monoclinic HfO2, (Sn(Hf) + V(O)) complex, lowest-energy structure taken separately for each charge by DFT-r2SCAN (remark: not checked against measurements) => lowest principal value of the force dipole tensor at defect charge q = +2, Fermi level at the top of the valence band (positive when it dilates the crystal) -5.2 eV, median eigenvalue of P_ij for q = +2 and E_F = E_v (positive = lattice expansion) 1.8 eV, highest principal component of the elastic dipole tensor, P_max (charge state +2, Fermi level at the valence band maximum, positive for expansion of the host) 4.6 eV
wurtzite AlN, (B(Al) + C(N)) complex, lowest-energy structure taken separately for each charge by DD-r2SCAN (remark: not checked against measurements) => lowest principal value of the force dipole tensor at defect charge q = -1, Fermi level at the top of the valence band (positive when it dilates the crystal) -13.9 eV, median eigenvalue of P_ij for q = -1 and E_F = E_v (positive = lattice expansion) -4.3 eV, highest principal component of the elastic dipole tensor, P_max (charge state -1, Fermi level at the valence band maximum, positive for expansion of the host) -3.1 eV
monoclinic ZrO2, (F(O) + Si(Zr)) complex, lowest-energy structure taken separately for each charge by DFT-r2SCAN (remark: not checked against measurements) => lowest principal value of the force dipole tensor at defect charge q = -1, Fermi level at the top of the valence band (positive when it dilates the crystal) 4.2 eV, median eigenvalue of P_ij for q = -1 and E_F = E_v (positive = lattice expansion) 9.1 eV, highest principal component of the elastic dipole tensor, P_max (charge state -1, Fermi level at the valence band maximum, positive for expansion of the host) 13.3 eV
rutile GeO2, point defect P(i), lowest-energy structure on the migration pathway by DFT-PBEsol (remark: not checked against measurements) => lowest principal value of the force dipole tensor at defect charge q = +3, Fermi level at the top of the valence band (positive when it dilates the crystal) 27.8 eV, median eigenvalue of P_ij for q = +3 and E_F = E_v (positive = lattice expansion) 29.1 eV, highest principal component of the elastic dipole tensor, P_max (charge state +3, Fermi level at the valence band maximum, positive for expansion of the host) 32.3 eV
zinc-blende SiGe (space group F-43m, #216), (P(Si) + F(i)) complex, atomically ordered alloy, global-minimum geometry for each charge state q by DFT-r2SCAN (remark: not checked against measurements) => lowest principal elastic dipole moment at charge 0 (positive sign: defect expands the lattice) 0.7 eV, P_2 (q = 0), elastic dipole tensor eigenvalue with P_1 ≤ P_2 ≤ P_3 (positive for expansion) 3.3 eV, largest principal value of the elastic dipole tensor in charge state 0 (positive for lattice expansion) 3.9 eV
anatase TiO2 (space group I41/amd), Sn on Ti's site, in its lowest form at each charge by DD-r2SCAN (remark: not checked against measurements) => lowest principal elastic dipole moment at charge 0 (positive sign: defect expands the lattice) 9.0 eV, P_2 (q = 0), elastic dipole tensor eigenvalue with P_1 ≤ P_2 ≤ P_3 (positive for expansion) 9.1 eV, largest principal value of the elastic dipole tensor in charge state 0 (positive for lattice expansion) 9.1 eV
theta-Al2O3, (Si(Al) + V(Al)) complex, lowest-energy structure on the migration pathway by DFT-r2SCAN (remark: a rival form or path lies close; not checked against measurements) => lowest principal value of the force dipole tensor at defect charge q = -2, Fermi level at the top of the valence band (positive when it dilates the crystal) -19.2 eV, median eigenvalue of P_ij for q = -2 and E_F = E_v (positive = lattice expansion) 0.9 eV, highest principal component of the elastic dipole tensor, P_max (charge state -2, Fermi level at the valence band maximum, positive for expansion of the host) 5.8 eV
alpha-quartz SiO2 (space group P3_221, #154), point defect Be(Si), lowest-energy structure taken separately for each charge by DD-r2SCAN (remark: not checked against measurements) => lowest principal value of the force dipole tensor at defect charge q = -2, Fermi level at the top of the valence band (positive when it dilates the crystal) -2.7 eV, median eigenvalue of P_ij for q = -2 and E_F = E_v (positive = lattice expansion) -0.2 eV, highest principal component of the elastic dipole tensor, P_max (charge state -2, Fermi level at the valence band maximum, positive for expansion of the host) 0.5 eV
wurtzite ZnO (space group P63mc), Al on Zn's site next to a vacancy of Zn, in its lowest form at each charge by DD-r2SCAN (remark: not checked against measurements) => lowest principal value of the force dipole tensor at defect charge q = +1, Fermi level at the top of the valence band (positive when it dilates the crystal) 0.8 eV, median eigenvalue of P_ij for q = +1 and E_F = E_v (positive = lattice expansion) 2.2 eV, highest principal component of the elastic dipole tensor, P_max (charge state +1, Fermi level at the valence band maximum, positive for expansion of the host) 3.1 eV
diamond cubic Si (space group Fd-3m, #227), point defect Ag(Si), lowest-energy structure taken separately for each charge by DD-r2SCAN (remark: the spin is unsure) => lowest principal value of the force dipole tensor at defect charge q = -1, Fermi level at the top of the valence band (positive when it dilates the crystal) -6.8 eV, median eigenvalue of P_ij for q = -1 and E_F = E_v (positive = lattice expansion) 6.5 eV, highest principal component of the elastic dipole tensor, P_max (charge state -1, Fermi level at the valence band maximum, positive for expansion of the host) 6.5 eV
Si2N2O (space group Cmc21), Sn on Si's site, in its lowest form at each charge by DFT-HSE06 (remark: a doubtful state; not checked against measurements) => lowest principal value of the force dipole tensor at defect charge q = -2, Fermi level at the top of the valence band (positive when it dilates the crystal) 8.8 eV, median eigenvalue of P_ij for q = -2 and E_F = E_v (positive = lattice expansion) 16.5 eV, highest principal component of the elastic dipole tensor, P_max (charge state -2, Fermi level at the valence band maximum, positive for expansion of the host) 21.9 eV
cubic BAs (space group F-43m), Co on B's site, in its lowest form at each charge by DFT-r2SCAN (remark: not checked against measurements) => lowest principal elastic dipole moment at charge 0 (positive sign: defect expands the lattice) 3.4 eV, P_2 (q = 0), elastic dipole tensor eigenvalue with P_1 ≤ P_2 ≤ P_3 (positive for expansion) 12.0 eV, largest principal value of the elastic dipole tensor in charge state 0 (positive for lattice expansion) 12.0 eV
diamond-cubic Ge (space group Fd-3m, #227), point defect Zr(i), lowest-energy structure on the migration pathway by DFT-PBEsol (remark: the same calculation in r2SCAN missed its lab check) => lowest principal value of the force dipole tensor at defect charge q = +2, Fermi level at the top of the valence band (positive when it dilates the crystal) 10.1 eV, median eigenvalue of P_ij for q = +2 and E_F = E_v (positive = lattice expansion) 10.1 eV, highest principal component of the elastic dipole tensor, P_max (charge state +2, Fermi level at the valence band maximum, positive for expansion of the host) 13.1 eV
bixbyite In2O3 (space group Ia-3, #206), (Al(In) + H(i)) complex, lowest-energy structure taken separately for each charge by DFT-r2SCAN (remark: not checked against measurements) => lowest principal value of the force dipole tensor at defect charge q = +1, Fermi level at the top of the valence band (positive when it dilates the crystal) -10.3 eV, median eigenvalue of P_ij for q = +1 and E_F = E_v (positive = lattice expansion) -8.7 eV, highest principal component of the elastic dipole tensor, P_max (charge state +1, Fermi level at the valence band maximum, positive for expansion of the host) -6.5 eV
4H-SiC, (F(C) + V(C)) complex, lowest-energy structure taken separately for each charge by DFT-HSE06 (remark: not checked against measurements) => lowest principal value of the force dipole tensor at defect charge q = -1, Fermi level at the top of the valence band (positive when it dilates the crystal) -3.6 eV, median eigenvalue of P_ij for q = -1 and E_F = E_v (positive = lattice expansion) 4.4 eV, highest principal component of the elastic dipole tensor, P_max (charge state -1, Fermi level at the valence band maximum, positive for expansion of the host) 14.6 eV
cuprite Cu2O, point defect Zn(i), lowest-energy structure on the migration pathway by DD-r2SCAN (remark: a rival form or path lies close; not checked against measurements) => lowest principal elastic dipole moment at charge 0 (positive sign: defect expands the lattice) 1.3 eV, P_2 (q = 0), elastic dipole tensor eigenvalue with P_1 ≤ P_2 ≤ P_3 (positive for expansion) 2.8 eV, largest principal value of the elastic dipole tensor in charge state 0 (positive for lattice expansion) 6.4 eV